DFT results

Task: estimate the r²SCAN result for a freestanding [100]-oriented nanowire, 1.34 nm in diameter, of Al3Ru2 (I4/mmm, #139) (32 atoms/cell, cell formula Al19Ru13) (remark: magnetic here, unlike the bulk, perhaps spuriously).
Answer: average relaxation-induced bond strain with respect to the ideal as-cut geometry -1.0 % and maximum wire width measured from nucleus to nucleus 12.6 Å

Q: What does r²SCAN give for a free-standing 1.2 nm diameter [2-1-10] nanowire of Pd2Al3 (P-3m1) (30 atoms per repeat, as Al18Pd12)?
A: The average relaxation-induced bond strain with respect to the ideal as-cut geometry is -0.9 % and the maximum wire width measured from nucleus to nucleus is 11.4 Å.

Q: What does r²SCAN give for a free-standing 0.86 nm diameter [110] nanowire of Al3Ti (I4/mmm) (D022 structure, 20 atoms per repeat, as Al15Ti5) (remark: magnetic here, unlike the bulk, perhaps spuriously)?
A: The average relaxation-induced bond strain with respect to the ideal as-cut geometry is -1.5 % and the maximum wire width measured from nucleus to nucleus is 7.3 Å.

Task: estimate the r²SCAN result for a free-standing 2.1 nm diameter [100] nanowire of PtAl (P213) (116 atoms per repeat, as Al58Pt58).
Answer: average relaxation-induced bond strain with respect to the ideal as-cut geometry -0.7 % and maximum wire width measured from nucleus to nucleus 20.3 Å